{"compound": "TaCo₂B₄", "space_group": "Immm", "method": "optB88-vdW", "volume per atom [Å³/atom]": 8.5}